DFT results

formula  space group  system  functional  remark  result
melanothallite (Cu₂OCl₂)  -  nitrogen at the oxygen position (N_O), site fraction 1/6  r2SCAN  -  DOS near E_F (about ±0.4 eV) 0.633 states/eV per atom
Ti₂Ru  Cmcm  (110)-oriented surface, film 8.9 angstroms in thickness  PBEsol  -  DOS near E_F (about ±0.2 eV) 0.986 states/eV per atom
LaNi2O4  I41/a  neutral O vacancy, 28-atom cell  r2SCAN  -  net spin magnetic moment per cell 4 μB; highest spin moment of any atom 1.334 μB
Cs3NaPb4  P21/m  Sn substituting for Pb (5-fold site), 1 in 16  MACE-MPA-0 (machine-learned potential)  -  substitution energy -0.11 eV
NiIn₂  Fddd  (010)-oriented surface, film 4.7 angstroms in thickness  r2SCAN+rVV10  doubtful: the k-mesh, or the interpolation on it, may be too coarse  work function 4.27 eV
Mo4GaSe8  I-4m2  -  r2SCAN+D3(BJ)-ATM  doubtful: the cell's symmetry or starting geometry may have kept it from a lower structure  DOS near E_F (about ±0.4 eV) 0.465 states/eV per atom; spin polarization near E_F -29.20 %
IrRh₃  I4/mmm  (100)-oriented surface, film 3.8 angstroms in thickness  LDA  doubtful: it includes the strain energy of another functional's geometry  specific surface energy 3.09 J/m2
SrRh₂Al₂  P4/nmm  (100)-oriented surface, film 6.5 angstroms in thickness  PBEsol  -  DOS near E_F (about ±0.2 eV) 0.485 states/eV per atom
Ac₂MnO₂Se₂  P1̄  neutral interstitial oxygen (Oᵢ), calculated in a cell of 28 atoms  HSE06  -  theoretical maximum bandgap in the neighbourhood of the Fermi energy 2.717 eV; theoretical electronic gap between occupied and empty levels 2.717 eV; net spin magnetic moment per cell 0.000 μB; highest spin moment of any atom 4.231 μB
MoVTe₄  P3̄m1  antimony at the vanadium position (Sb_V), site fraction 1/6  rVV10  doubtful: the moment doesn't fit the electron count, so bands are partly filled on this k-mesh  net spin magnetic moment per cell 5.625 μB; highest spin moment of any atom 1.380 μB
HfNb₂Te₆  C2/m  two-dimensional (2D) nanosheet, 1L  r2SCAN+rVV10  -  ΔH_f -0.55 eV per atom
PuAl3  Pm-3m  neutral Pu vacancy, 32-atom cell  r2SCAN  -  DOS near E_F (about ±0.4 eV) 0.791 states/eV per atom; spin polarization near E_F -5.39 %; net spin magnetic moment per cell 2.77 μB; highest spin moment of any atom 5.382 μB
Sc₇Ge₂Te₂  Imm2  (010)-oriented surface, film 20.6 angstroms in thickness  PBEsol  -  DOS near E_F (about ±0.2 eV) 1.085 states/eV per atom
Ru₅Co₇  P3m1  nickel at the ruthenium position (Ni_Ru) (site 4 of 5), x_Ni = 20%  mBEEF  -  DOS near E_F (about ±0.4 eV) 0.984 states/eV per atom; spin polarization near E_F -29.23 %; net spin magnetic moment per cell 12.29 μB; highest spin moment of any atom 1.847 μB
Sr₅N₂S₂  C2/m  (010)-oriented surface, film 7.3 angstroms in thickness  HISS  -  theoretical smallest valence-to-conduction band gap at the same k-point 1.664 eV
Co₂AlGe₂  P3̄m1  (0001)-oriented surface, film 4.7 angstroms in thickness  PBEsol  -  DOS near E_F (about ±0.2 eV) 0.593 states/eV per atom
Rb₂CaCl₂I₂  I4/mmm  (100)-oriented surface, film 8.0 angstroms in thickness  HSEsol  doubtful: it includes the strain energy of another functional's geometry  specific surface energy 0.20 J/m2
Ca₃Ga₂O₆  I4/mmm  -  PBEsol  -  isotropic shear modulus μ (Hill approximation) 44.57 GPa; Hill-averaged Young's modulus 120.4 GPa; elastic modulus C11 184.8 GPa; elastic modulus C12 171.2 GPa
orthorhombic ruthenium diboride  -  -  PBEsol  -  DOS near E_F (about ±0.4 eV) 0.254 states/eV per atom
NbRu2NiAl2  Amm2  -  r2SCAN  -  cell volume per atom 13.8 A^3/atom
K2SnHfSe4  P2/m  neutral K vacancy (site 2 of 2), 32-atom cell, from the pure elements  MACE-MPA-0 (machine-learned potential)  -  defect formation enthalpy ΔH_f 1.42 eV
Zr5NbC5  C2/m  -  PBEsol  -  cell volume per atom 13.5 A^3/atom
Sr₂Pd₄Sn₃As  P4̄m2  gold at the palladium position (Au_Pd) (site 3 of 3), site fraction 1/16  r2SCAN  -  unit-cell parameter a 4.662 Å; lattice parameter c 10.50 Å; mean dopant-site bond length (CN = 5) 2.791 Å; relative variation of the volume per atom 0.667 %
CrB-type scandium monosilicide  -  (100)-oriented surface, film 7.9 angstroms in thickness  PET-MAD-S 1.6 (machine-learned potential)  -  specific surface energy 1.92 J/m2